Computed values

formula  space group  case  theory  remark  result
Ag₃TaSe₂Te₂  Cmm2  -  DFT-r2SCAN  without LO-TO splitting  highest zone-center phonon frequency 255 cm⁻¹
Y₂SH₄  R-3m  -  DFT-PBEsol  -  lowest optical phonon at the zone centre (negative if imaginary) 117.0 cm⁻¹
WAs2  P6422  -  HISS  -  theoretical band gap 0.00 eV
ordered Sn₀.₂₅Ge₀.₅Si₀.₂₅O₂  Cmmm  -  DFT-PBEsol  without LO-TO splitting  highest zone-center phonon frequency 833 cm⁻¹
Rb₄HClBr₂  P2/m  -3% uniaxial strain along [001]  SOGGA  -  lowest optical phonon at the zone centre (negative if imaginary) 32.78 cm⁻¹
ordered W₀.₅Mo₀.₅Ru₂Ir  Amm2  -  DFT-r2SCAN  -  resistivity at 300 K 15.7 μΩ cm
La₃As₂S  Immm  -  HISS  -  volume 28.1 Å³ per atom
ordered In₀.₄Ga₀.₆As  I-4m2  -  PET-MAD-S 1.6+D3(BJ) (machine-learned potential)  -  volume 24.6 Å³ per atom
TiPS  P4/nmm  on the lattice of ZrPS  DFT-HSE06  -  density of states within about 0.2 eV of the Fermi level 0.289 states/eV per atom
CaAu2Si2  I4/mmm  -  PET-OMat-S (machine-learned potential)  -  formation energy -0.50 eV per atom
Au₂CdSnS₃Se  Cm  -  PET-MAD-S 1.6 (machine-learned potential)  -  volume 24.8 Å³ per atom
CaLaTeSe  R3m  -  DFT-r2SCAN  -  density of states within about 0.2 eV of the Fermi level 0.460 states/eV per atom; mean Fermi velocity 4.935 10⁵ m/s; Drude plasma energy (mean over directions) 3.425 eV; Drude plasma energy (in the basal plane) 3.628 eV; Drude plasma energy (along c) 2.977 eV; resistivity times mean free path, ρλ (mean over directions) 22.76 10⁻¹⁶ Ω m²